Simulation summary

Task: estimate the SOGGA11 result for a F dopant on an O site (site 2 of 2) in tetragonal TiSn<sub>2</sub>O<sub>6</sub> [P4<sub>2</sub>/mnm] (1 in 24).
Answer: net spin moment of the cell 0.926 μB and largest spin moment on one atom 0.230 μB

Task: estimate the GGA-PBEsol result for monoclinic SnPt<sub>11</sub>Al<sub>4</sub> [Pm] (far pair) (remark: doubtful: the cells may differ in a second way, such as a distortion that only some of them made, so their differences needn't come from the stated change).
Answer: interaction energy of the pair (negative for attraction) 0.540 eV

Task: estimate the r²SCAN result for hexagonal HfSiC<sub>2</sub> [P6<sub>3</sub>mc] (remark: doubtful).
Answer: formation energy -0.23 eV per atom

Q: What does GGA-PBEsol give for a neutral vacancy on the Sn sublattice in tetragonal Cu<sub>2</sub>ZnSnS<sub>4</sub> [P-42c] (32-atom cell, from the pure elements)?
A: The formation energy is 3.22 eV.